First-principles data

Within r2SCAN shifted to the HSE06 gap, La4O4(PO4)Cl [Pmn21] is found to have a refractive index at 589 nm for light polarized along a of 1.88, a refractive index n_b at 589 nm of 1.92 and a n (E ∥ c, λ = 589 nm) of 1.92.
Ba4Sr3 [I4/mmm] was studied in r2SCAN meta-GGA, where its electron occupation of the 5p subshell per barium atom equals 6.0 and its mean energy of the filled barium 5p states measured from the Fermi level equals -14.78 eV.
Within r2SCAN + SOC, C4H14Br2N2 [P2_1/c] is found to have a hole-band spin splitting of 0.00 meV, a VB spin-splitting coefficient α of 0.00 eV Å, a conduction-band spin splitting of 0.00 meV and a conduction-band spin-splitting coefficient α of 0.00 eV Å.
Within r2SCAN meta-GGA, ferroelectric NaNO2 is found to have a C11 of 37.2 GPa, a C12 of 24.4 GPa, a C13 of 11.7 GPa, a C22 of 79.2 GPa, a C23 of 15.0 GPa and a C33 of 71.4 GPa.
Within r2SCAN meta-GGA, OsZr [Pm-3m] is found to have a modulus of rigidity of 110 GPa, a modulus of elasticity in tension of 283 GPa, a lateral contraction ratio ν of 0.28, a mass per unit volume of 13.3 g/cm^3, a bulk modulus of 220 GPa and a universal elastic anisotropy (A_U) of 0.13.
Bi4Pd5Mg4 [R3m] was studied in r2SCAN meta-GGA, where its shortest Mg–Pd bond length equals 2.71 angstrom and its shortest Pd–Bi bond length equals 2.77 angstrom.
Within r2SCAN meta-GGA, Al9HfSc2 [P4/mmm] (remark: metallic, and in good metals electrons carry most of the heat) is found to have an electronic contribution to the thermal conductivity at 300 K (Wiedemann–Franz law) of 78 W/(m·K), a K/μ of 1.30, a longitudinal sound velocity of 6.96 km s⁻¹, a v_t of 4.29 km s⁻¹, an average elastic wave velocity v_m of 4.73 km s⁻¹, a Debye temperature θ_D of 548 K and a minimum lattice thermal conductivity of 1.3 W/(m·K).
Within r2SCAN meta-GGA, MgBaO2 [P3_121] is found to have an energy separation between the two highest valence bands of 0.00 eV.
NiCrO4·H2O [C2/c] was studied in r2SCAN+U, where its splitting between the top valence band and the next same-spin band equals 0.19 eV.
SnAg2SbSe4 [I4/mmm] was studied in r2SCAN+rVV10, where its absorptive part of the interband relative permittivity at 3 eV equals 8.5 and its absorptive part of the interband relative permittivity at 5 eV equals 6.7.
Sn4Ni2Ca3 [C2/m] was studied in r2SCAN meta-GGA, where its mean net atomic charge of Ca from Bader analysis equals 1.37 e, its mean net atomic charge of Ni from Bader analysis equals -0.60 e and its mean net atomic charge of Sn from Bader analysis equals -0.73 e.
Zn16CuZr2 [R3m] was studied in r2SCAN meta-GGA, where its bare conduction-electron plasma energy E_p equals 4.00 eV, its minimum unscreened ħω_p over polarizations equals 3.93 eV, its lowest plasmon energy equals 13.46 eV, its solar absorptance of an opaque sample equals 42 %, its luminous transmittance of a 10 nm thick film equals 20 % and its hyperbolic bandwidth equals 0.00 eV.